{"formula": "S at the (112̄2)[11̄00] symmetric tilt grain boundary of hcp Ru", "case": "most stable interstitial site, one solute atom per 0.95 nm²", "xc": "r2SCAN", "remark": "this method missed its lab check", "segregation energy relative to a substitutional site in bulk Ru (negative = favorable segregation) [eV]": -0.65}
{"formula": "Hf at the Ru(0001)/TiN(111) coincidence interface with Ti-terminated TiN", "case": "substituting on the most compressed Ru site, one solute atom per 1.01 nm², matched at 16:13 surface cells, rotated by 13.9°, TiN strained by 0.3% and 0.3%", "xc": "r2SCAN", "remark": "not checked against measurements; an idealized interface, with no sites tried inside the TiN", "segregation energy relative to a substitutional site in bulk Ru (negative = favorable segregation) [eV]": -0.05}
{"formula": "P dopant at the coincidence-matched Ru(0001)–Ti(0001) heterointerface", "case": "substituting on the most open Ru site, one solute atom per 1.01 nm², matched at 16:13 surface cells, rotated by 13.9°, Ti strained by 2.2% and 2.2%", "xc": "r2SCAN", "remark": "not checked against measurements; an idealized interface, with no sites tried inside the Ti; a lower structure may exist", "segregation energy relative to a substitutional site in bulk Ru (negative = favorable segregation) [eV]": -1.65}